Simulation summary

At the optB88-vdW level, the (11-20) face of Ti2NbAl3 [#164] (slab thickness = 9.0 Å) shows a theoretical electronic band gap of 0.00 eV.
According to DFT (r2SCAN), a neutral Sn-on-Ge antisite (site 1 of 3) in SnGe [P-6m2] (36-atom cell, Ge-rich) has an E_f of -0.03 eV.
At the DFT (r2SCAN) level, Sr3Y2Pt4 [#12] shows a crystal density of 8.180 g/cm³, a nearest-neighbor distance averaged over all atoms of 2.910 Å, a lattice parameter a of 10.65 Å, a cell length b of 3.970 Å, a c of 12.14 Å and a β (conventional cell) of 105.1 degrees.
At the DFT (r2SCAN) level, Fe3Pd2 [P4/mmm] shows a DOS within ~0.4 eV of EF of 0.632 states/eV per atom, a spin polarisation of the electronic states near the Fermi level of -63.19 % and a maximum site-projected spin moment of 3.297 μB.
According to DFT-PBEsol, a (110)-cut slab of TmTl (about 11 Å thick, with mercury in place of the outermost thallium) has a DOS within ~0.2 eV of EF of 4.842 states/eV per atom, a spin polarisation of the electronic states near the Fermi level of -90.61 % and a maximum site-projected spin moment of 1.243 μB.
According to DFT (r2SCAN), the In(Sn) defect in a sheet of SnAt2 (substitution level 1/12) has a net spin magnetic moment per cell of 1 μB and a maximum site-projected spin moment of 0.323 μB.
At the PET-MAD-S 1.6 (machine-learned potential) level, the Al(Hf)[0] defect in Hf3RhCoCuAl3 [#174] (27-atom supercell, referenced to the pure elements) shows an E_f of 0.95 eV.
According to hybrid DFT (HSE06), the Sn(In) defect (next to 2 As and 2 P) in In3Ga2P4As [#119] (substitution level 1/9) has a theoretical widest band gap in the vicinity of the Fermi level of 1.169 eV and a theoretical energy separation between the highest filled and lowest empty states of 0.000 eV.
At the PBEsol+D3(BJ) level, Cd substituting for Zn in BeZnSi2P4 [I-4] (1 in 5) shows a theoretical widest band gap in the vicinity of the Fermi level of 1.220 eV and a theoretical energy separation between the highest filled and lowest empty states of 1.220 eV.
At the hybrid DFT (HSE06) level, LiCa2TcH6 [Fm-3m] shows a theoretical widest band gap in the vicinity of the Fermi level of 3.358 eV and a theoretical energy separation between the highest filled and lowest empty states of 3.358 eV.
According to optB88-vdW, the (100) face of Cd3Zn2Se2Te3 [#44] (slab thickness = 4.3 Å) has a VBM depth below vacuum of 5.37 eV.
At the hybrid DFT (HSE06) level, the (100) surface of YTi2Al4 [I4/mmm] (6.8 Å film) shows a WF of 4.44 eV.
At the DFT-PBEsol level, Gd2CCl [#166] shows a theoretical electronic band gap of 0.00 eV.
According to DFT (r2SCAN), the F(i)[0] defect in CdZnGeO4 [#8] (28-atom host supercell) has a net spin magnetic moment per cell of 1 μB and a maximum site-projected spin moment of 0.139 μB.
At the DFT-PBEsol level, the (001) surface of BaTeO4 [P21/c] (20.3 Å film) shows a surface energy γ of 0.47 J/m².
According to MACE-MPA-0 (machine-learned potential), the (110) face of PdAuSn [#107] (slab thickness = 10.0 Å) has a surface energy γ of 0.46 J/m².
According to MACE-MPA-0 (machine-learned potential), Fe3WB4 [#7] has a bulk elastic modulus of 225 GPa.
According to hybrid DFT (HSE06), the Ga(As) defect (6-fold site) in alpha-As2Te3 (substitution level 1/12) (remark: doubtful: it includes the strain energy of another functional's geometry) has a substitutional energy of -0.55 eV.
At the hybrid DFT (HSE06) level, the (001) face of V5Se2S2 [#12] (slab thickness = 12.9 Å) (remark: doubtful: it includes the strain energy of another functional's geometry) shows a surface energy γ of 0.63 J/m².
According to r2SCAN+rVV10, Ir substituting for Rh in CuRhSiS4 [Imma] (1 in 4) has a theoretical widest band gap in the vicinity of the Fermi level of 1.098 eV and a theoretical energy separation between the highest filled and lowest empty states of 1.098 eV.
At the DFT (r2SCAN) level, the (010) face of MgAu3Zn4 [#12] (slab thickness = 9.1 Å) shows a nearest-neighbor distance averaged over all atoms of 2.658 Å, a separation of the film's two opposite outermost atomic planes of 7.233 Å and a shortest interatomic contact of 2.626 Å.
At the DFT (LDA) level, Bi substituting for Ti (site 2 of 2) in Zr4Ti3N7 [P-1] (1 in 6) shows a DOS within ~0.4 eV of EF of 0.367 states/eV per atom.
At the PET-OMat-S (machine-learned potential) level, K2Hg2AsSb [P3m1] shows a softest optical mode frequency at q = 0 (negative if unstable) of 26.16 cm^-1.
According to revPBE0, In substituting for Tl in Tl2ZrBr6 [R-3] (1 in 8) has a theoretical widest band gap in the vicinity of the Fermi level of 3.905 eV and a theoretical energy separation between the highest filled and lowest empty states of 3.905 eV.